DFT results

Within hybrid DFT (HSE06), AsCuLa (space group P63/mmc, No. 194) is found to have an elastic modulus C33 of 130.9 GPa, an elastic modulus C44 of 58.71 GPa, a VRH Poisson's ratio of 0.231, a longitudinal wave speed cL in a polycrystal of 4.846 km/s, a transverse wave speed cT in a polycrystalline solid of 2.868 km/s and a Debye temperature derived from elastic moduli of 340.0 K.

CsLiMnTe2 (space group I-4m2, No. 119) was studied in DFT (PBEsol) (remark: not the ground state), where its elastic modulus C33 equals 29.85 GPa, its elastic modulus C44 equals 13.40 GPa, its largest atomic spin magnetic moment equals 4.339 Bohr magnetons, its VRH Poisson's ratio equals 0.243, its longitudinal wave speed cL in a polycrystal equals 2.848 km/s and its transverse wave speed cT in a polycrystalline solid equals 1.660 km/s.

C5Si4Sn (space group I-4m2, No. 119) was studied in DFT (r2SCAN), where its elastic modulus C33 equals 360.9 GPa, its elastic modulus C44 equals 207.2 GPa, its VRH Poisson's ratio equals 0.179, its empirically predicted hardness HV equals 25.41 GPa, its longitudinal wave speed cL in a polycrystal equals 10.04 km/s and its transverse wave speed cT in a polycrystalline solid equals 6.283 km/s.

C2CsPtRb (space group P3m1, No. 156) was studied in DFT (PBEsol), where its elastic modulus C33 equals 309.2 GPa, its elastic modulus C44 equals 4.80 GPa and its VRH Poisson's ratio equals 0.316.

Within DFT (PBEsol), LuC8 (space group P6/mmm) is found to have an elastic modulus C33 of 181.7 GPa, an elastic modulus C44 of 22.77 GPa and a VRH Poisson's ratio of 0.258.

MgAg2SbS4 (space group I-42m) was studied in DFT (PBEsol), where its elastic modulus C33 equals 66.10 GPa, its elastic modulus C44 equals 11.53 GPa, its VRH Poisson's ratio equals 0.429, its longitudinal wave speed cL in a polycrystal equals 4.043 km/s, its transverse wave speed cT in a polycrystalline solid equals 1.423 km/s and its Debye temperature derived from elastic moduli equals 167.3 K.

Within DFT (PBEsol), AsCdSbSn (space group R3m, No. 160) is found to have an elastic modulus C33 of 73.35 GPa, an elastic modulus C44 of 12.25 GPa, a VRH Poisson's ratio of 0.331, a longitudinal wave speed cL in a polycrystal of 3.444 km/s, a transverse wave speed cT in a polycrystalline solid of 1.729 km/s and a Debye temperature derived from elastic moduli of 183.9 K.

Within hybrid DFT (HSE06), LaNaNbO6Sc (space group R3, No. 146) is found to have an elastic modulus C33 of 123.8 GPa, an elastic modulus C44 of 41.13 GPa, a Γ-point frequency of the computational cell's topmost phonon branch of 729.6 cm⁻¹, a VRH Poisson's ratio of 0.288, a longitudinal wave speed cL in a polycrystal of 5.786 km/s and a transverse wave speed cT in a polycrystalline solid of 3.157 km/s.